bare monoclinic HfO2(-111), reaction ZrCl4 → ZrCl3* + Cl* (dissociative adsorption), 1.31 nm² cell by r2SCAN+rVV10 -> Zr–O distance for the bond formed in the reaction, in the product 1.95 Å, Cl–Hf distance for the bond formed in the reaction, in the product 2.99 Å
F solute at the Ir(111)∥BLG coincidence-lattice interface, one solute atom per 0.83 nm², matched at 13:16 surface cells, rotated by 13.9°, graphene strained by -0.5% and -0.5% by r2SCAN+rVV10 (remark: the same calculation in r2SCAN missed its lab check; an idealized interface, with no sites tried inside the graphene) -> change in ideal work of separation per segregant atom, Rice-Wang thermodynamic model, segregant on the Ir fracture surface (negative if embrittling) -0.79 eV, segregation-induced change in ideal work of fracture per unit area, solute ending up on the Ir fracture surface -0.15 J m-2
pair of neutral Si and Sb atoms in vacuum, lowest electronic state found by scalar-relativistic r2SCAN -> energy of the highest occupied orbital at an internuclear distance of 2.2 Å -5.83 eV
otherwise saturated Cl/Si(001)-(2×1) surface, reaction NH3(g) → NH2* + H* (dissociative adsorption) at the two atoms of one dimer (bare Si and bare Si), 2.36 nm² cell by HSE06-D3(BJ)//r2SCAN+rVV10 (remark: its k-points omit Γ, so the gap may be too wide) -> theoretical initial band gap Eg of the thin slab with its surface states 1.56 eV, highest occupied level of the slab relative to the vacuum level before the reaction -6.32 eV, energy of the slab's lowest unoccupied state relative to the vacuum level before reaction -4.76 eV, theoretical thin-slab Eg at the TS including surface states 2.13 eV, theoretical band gap of the thin slab with adsorbed products (surface states included) 2.27 eV
reaction SiCH3* → CH3* + Si* on Si-terminated IrSi(011) (axes b < a < c) by rev-vdW-DF2 (remark: this method missed its lab check) -> ETS − EIS, with the adsorbed reactant as initial state 1.19 eV
W(NtBu)2(NMe2)2 adsorbed on TiN(111), with a full layer of O in the places of the next N, coverage 0.68 per nm², intact by rev-vdW-DF2 (remark: not checked against measurements; an idealized termination; a bond of the surface opens) -> adsorption energy (negative if bound) -1.57 eV
atomic Cl adsorbed on Si-terminated CoSi2(111) precovered with 2.0 Co(Cp) per nm², 1.49 nm² cell by rev-vdW-DF2 (remark: this method missed its lab check on clean surfaces) -> adsorption energy E_ads (negative = bound) -3.67 eV
amorphous MoO3 with 4.1 × 10¹⁴ OH/cm² (model of Mo native oxide), reaction O-H* + HfCl4 → O-HfCl3* + HCl at a full inhibitor layer of aniline (bound by aniline + OH* → C6H6N* + H2O; 2.7 per nm²), 1.46 nm² cell, gas at 10 Pa by transition-state theory on r2SCAN+rVV10 (remark: not checked against measurements; a structure isn't fully relaxed; from a constrained structure, not a true saddle; one patch of a glass that a learned potential made; with estimated vibrations) -> log10 of the net rate per site in s⁻¹ at 150 °C, ignoring competing reactions 4.2, log10 of the net rate per site in s⁻¹ at 250 °C, ignoring competing reactions 4.1, log10 of the net rate per site in s⁻¹ at 350 °C, ignoring competing reactions 4.1
perovskite KNbO3, (001) film at +2% biaxial strain, space group Amm2, pseudocubic axes a ≤ b by DFT (PBEsol) (remark: not checked against measurements; the cell is polar, so this may be a frozen ferroelectric's response) -> ionic polarisation (point-charge model, formal valences) 31.4 μC cm⁻²
Si3N4/Si(001), N atom (bonded to 3 Si at 1.74 to 1.76 Å; 5.9 Å from the defect's centre; 0.8 Å into the amorphous Si3N4 from the interface) at a Si vacancy with added 2 H (charge -1; spin moment 1 μB; 4.3 Å into the Si from the interface) in a stack by PBEsol ΔSCF on HSE06 geometries (remark: atoms' shifts narrowly missed their lab check; one small model of the interface; the mean of any spin-split line) -> N 1s binding energy shift with respect to the same atom without the defect -0.26 eV
CHCO* → CH* + CO* on Ir(211) by harmonic transition-state theory on RPBE//rev-vdW-DF2 -> 200 °C forward rate constant, log10(k/s⁻¹) 13.0, 300 °C forward rate constant, log10(k/s⁻¹) 13.1, 400 °C forward rate constant, log10(k/s⁻¹) 13.1, log10 of the reverse reaction rate per site in s⁻¹ at unit coverages and 300 °C -2.2
amorphous oxide with a metal composition of In:Ga:Zn = 2:2:1, O atom (bonded to 3 Ga; 3.52 Å from the defect) at interstitial H (charge -1; as a hydroxyl; nearest metals Ga at 2.3 Å, In at 2.5 Å, In at 2.7 Å, In at 2.9 Å and Zn at 3.2 Å) by LAK on r2SCAN geometries (remark: such values missed their lab check; a learned potential made the glass; metals trap two of the electrons, and in HSE06 such forms are almost never as stable as charge +1) -> C_Q(¹⁷O) 5.29 MHz
gas-phase ligand exchange Ir(MeCp)(chd) + Al(CH3)3 → Ir(CH3)(chd) + Al(MeCp)(CH3)2, chd: 1,3-cyclohexadiene by transition-state theory with Eckart tunneling on ωB97M-V//ωB97X-D3(BJ) (remark: not checked against measurements; in ωB97M-V at 300 °C it's limited by the products' separation, so only an upper bound) -> log10 of the high-pressure-limit rate constant (cm³ molecule⁻¹ s⁻¹) at 100 °C -34.6, log10 of the high-pressure-limit rate constant (cm³ molecule⁻¹ s⁻¹) at 200 °C -29.0, log10 of the high-pressure-limit rate constant (cm³ molecule⁻¹ s⁻¹) at 300 °C -25.4, log10 of the high-pressure-limit rate constant (cm³ molecule⁻¹ s⁻¹) at 400 °C -23.2
hexagonal BaPt5 (space group P6/mmm), r2SCAN structure by HSE06 hybrid DFT -> average Fermi velocity 6.66 ×10⁵ m/s
La-doped polar orthorhombic Hf0.5Zr0.5O2 (Pca2₁) with La on 6.25% of cation sites and charge-compensating vacancies on 1.56% of O sites, (001) film at -3% biaxial strain, one quasi-random Hf15Zr15La2O63 cell, lowest unconstrained path found for polarization reversal in 32 formula units by HSE06 on r2SCAN+rVV10 geometries (remark: not checked against measurements; the path passes a structure below both polar states) -> polarisation switching barrier 28.0 meV per formula unit
clean W(110) surface, reaction MoCl5 → MoCl4* + Cl* at a full inhibitor layer of 1-hexyne (bound by BuCCH → C6H9* + ½ H2; 5.4 per nm²), 1.48 nm² cell by r2SCAN+rVV10 (remark: not checked against measurements; an unconfirmed saddle; the top may be a constrained point on the way into the layer) -> transition-state level, with the zero of energy at the separated reactants 0.38 eV, increase in TS energy caused by the inhibitor, relative to the uninhibited surface, each at its best site 7.13 eV
amorphous Si3N4 with 4.3 NH2 and 4.3 NH per nm², (cyclopentadienyl)trimethoxohafnium adsorbed on a full inhibitor layer of acetic acid (bound by AcOH + NH2* → C2H3O2* + NH3; 4.3 per nm²), less one molecule per cell,, 1.16 nm² cell, gas at 10 Pa by transition-state theory on ωB97M-V//r2SCAN+rVV10 (remark: not checked against measurements; one patch of a glass that a learned potential made; the slab has a lower form; with estimated vibrations) -> log10 of the fractional coverage of physisorbed or chemisorbed intact molecules in equilibrium with the gas at 250 °C, not counting reactions -4.4
InGaZnO4 (amorphous, quench rate = 270 K/ps), Zn atom (bonded to 4 O; 3.85 Å from the defect) at an O vacancy holding one H (charge +1; as H on metal; the missing O was bonded to 2 In and 1 Ga; nearest metals Ga at 1.5 Å, In at 2.2 Å, In at 2.7 Å, Ga at 3.5 Å and Ga at 3.6 Å) by LAK on r2SCAN geometries (remark: such values missed their lab check; a learned potential made the glass; the sign means little, as η is near 1) -> ⁶⁷Zn quadrupole coupling constant (C_Q) 13.0 MHz
Si-rich antiphase boundary on (0 0 1) with displacement vector 1/3[0 0 -1] in C11b WSi2 by r2SCAN meta-GGA -> circumradius of the largest empty Delaunay sphere through the nuclei 1.74 Å
t-ZrO2:Sr (P42/nmc) with 3.12% Sr on the cation sublattice and 1.56% charge-compensating V_O on the O sublattice, clamped to the polar phase's (111) plane at +1% biaxial strain, in its own lowest orientation, one quasi-random Zr31SrO63 cell by DFT (PBEsol) (remark: not checked against measurements; the tetragonal cell is distorted, and is tetragonal only on average) -> mean electronic dielectric constant 5.44
α-quartz SiO2 (space group P3_221), substitutional antimony on the silicon site, charge 0, spin 1/2, about C1 symmetry by DD-PBE0 on HSE06 geometries -> total oxygen spin population 0.60 electrons, total antimony spin population 0.39 electrons, total silicon spin population 0.00 electrons
a single Mo adatom on Co(0001) with Ga in a quarter of its top layer by RPBE (remark: the added element's arrangement is assumed) -> closest Co separation at the diffusion saddle point (lowest-barrier hop) 2.11 Å, height h at the TS of the most favorable hop, above the top atom of the clean surface 1.34 Å, Bader charge at the saddle point of the lowest-barrier hop 0.32 e, absolute Hirshfeld spin moment of the adatom at the saddle point of the easiest hop 1.92 μ_B
amorphous oxide with a metal composition of In:Ga:Zn = 5:1:6, In atom (bonded to 7 O; 3.89 Å from the defect) at an O vacancy holding two H (charge 0; as two H on metals; the missing O was bonded to 1 In and 3 Zn; nearest metals Zn at 1.9 Å, Zn at 1.9 Å, In at 2.1 Å, Zn at 2.2 Å and In at 3.6 Å) by LAK on r2SCAN geometries (remark: such values missed their lab check, which had only other elements; a learned potential made the glass) -> ¹¹⁵In NQCC (C_Q) 224 MHz
Co guest atoms at the symmetric (10-12)[1-210] tilt boundary of hcp Ru, substituting for Ru, 2.92 solute atoms per nm² by PBEsol + Landauer transport (remark: the same calculation in r2SCAN missed its lab check on pure metals' clean boundaries; what a magnetic solute adds depends strongly on the functional; the functionals differ on the solute's moment; may not be converged; its magnetic state is unsure) -> solute contribution to the specific grain boundary resistance -0.045 fΩ m², RA 0.499 fΩ m², mean electron reflection probability 46.3 %, ballistic Landauer conductance per unit area 0.9281 ×10¹⁵ S/m²